Calculated properties

## Nb₄SnAuC₂ (space group C2/m)
HSE06 hybrid DFT results
cell volume per atom: 15.2 Å3/atom

## V₃SiC (space group Cmcm), N_{C} defect, 1/6 substitution
HSE06 hybrid DFT results
DOS within ~0.4 eV of EF: 0.413 states/eV per atom

## ordered Hf₀.₂₅Zr₀.₇₅O₂ (space group Pm)
r2SCAN meta-GGA results
computed electronic band gap: 3.53 eV

## CrIr₅ (space group Cmmm), W_{Cr} defect, 1/6 substitution
MGGAC results
DOS within ~0.4 eV of EF: 0.755 states/eV per atom
spin polarization near EF: 22.78 %
M_tot per cell: 7.133 μ_B
maximum local spin moment: 2.468 μ_B